Within DFT (LDA), BrF5 (Cmc21) (remark: doubtful) is found to have a hole mass (harmonic mean over directions) of 2.375 m_e. Within DFT (PBEsol), Ba4Zr3Te10 (I4/mmm) is found to have a density of states within about 0.4 eV of the Fermi level of 0.236 states/eV per atom. Within DFT (PBEsol), ZnSnP14 (Pnma) (uniaxial strain ε = +1.5% along [010]) (remark: without LO-TO splitting) is found to have a top optical phonon of 463 cm⁻¹. Ga3Se2S (P3m1) was studied in rev-vdW-DF2, where its volume equals 23.8 Å³ per atom.